## monoclinic HfSeTe in C2/m
r2SCAN+D3(BJ) results
average volume per atom: 28.3 Å³/atom

## tetragonal ordered Hf$_{2}$Mo$_{0.5}$W$_{0.5}$Si$_{2}$ in P4/m
OFR2 results
average volume per atom: 16.3 Å³/atom